First-principles data

* Ge2Mg6Sr (P4/mmm): r²SCAN mean Bader charge (Sr) 1.38 e, mean Bader charge (Mg) 0.56 e, mean Bader charge (Ge) -2.38 e
* Ca2Ge4Pt3Ta (P-4m2): r²SCAN mean Bader charge (Ca) 1.45 e, mean Bader charge (Ta) 1.19 e, mean Bader charge (Pt) -1.30 e, mean Bader charge (Ge) -0.04 e
* Cr2Sb3 (C2/m): r²SCAN mean Bader charge (Cr) 0.70 e, mean Bader charge (Sb) -0.47 e
* AgF6Na2Sc (R3): r²SCAN mean Bader charge (Na) 0.91 e, mean Bader charge (Ag) 0.79 e, mean Bader charge (Sc) 2.23 e, mean Bader charge (F) -0.80 e
* Al6LaPt3 (P2_1/m): r²SCAN mean Bader charge (La) 1.47 e, mean Bader charge (Pt) -3.82 e, mean Bader charge (Al) 1.66 e
* PaScTe4 (C2/m): r2SCAN+rVV10 mean Bader charge (Sc) 1.68 e, mean Bader charge (Pa) 1.88 e, mean Bader charge (Te) -0.89 e
* Ti2NiPdSn2 (Pm): r²SCAN mean Bader charge (Ti) 1.43 e, mean Bader charge (Ni) -1.13 e, mean Bader charge (Pd) -1.47 e, mean Bader charge (Sn) -0.13 e
* C10H12Br10S8 (P-1): r2SCAN+rVV10 mean Bader charge (C) -0.32 e, mean Bader charge (H) 0.08 e, mean Bader charge (S) 0.42 e, mean Bader charge (Br) -0.12 e
* As2InO8Y (I-4m2): r²SCAN mean Bader charge (Y) 2.33 e, mean Bader charge (In) 2.13 e, mean Bader charge (As) 2.83 e, mean Bader charge (O) -1.27 e
* Al2CrW (P4mm): r²SCAN mean Bader charge (W) -1.48 e, mean Bader charge (Cr) -0.19 e, mean Bader charge (Al) 0.84 e
* Pt4Rh4W (P1): r²SCAN mean Bader charge (W) 1.34 e, mean Bader charge (Rh) 0.03 e, mean Bader charge (Pt) -0.36 e
* Li3AgS2 (Ibam): r²SCAN mean Bader charge (Li) 0.89 e, mean Bader charge (Ag) 0.21 e, mean Bader charge (S) -1.44 e
* Cu2In5La4 (P2/m): r²SCAN mean Bader charge (La) 1.30 e, mean Bader charge (Cu) -0.89 e, mean Bader charge (In) -0.69 e
* BaH2O (P4/nmm): r²SCAN mean Bader charge (Ba) 1.52 e, mean Bader charge (O) -1.35 e, mean Bader charge (H) -0.09 e
* CFe2Hf2Si2 (C2/m): r²SCAN mean Bader charge (Hf) 1.73 e, mean Bader charge (Fe) -0.35 e, mean Bader charge (Si) -0.61 e, mean Bader charge (C) -1.54 e
* Cs5Fe3O6 (P2_12_12_1): r2SCAN+U mean Bader charge (Cs) 0.80 e, mean Bader charge (Fe) 1.37 e, mean Bader charge (O) -1.35 e